DFT results

| Compound | Space group | Theory | Formation energy [eV/atom] |
|---|---|---|---|
| MnPdF3 | P4/mmm | r2SCAN+U | -1.8 |
| AlCsSe3Zn | P2221, No. 17 | r²SCAN | -1.1 |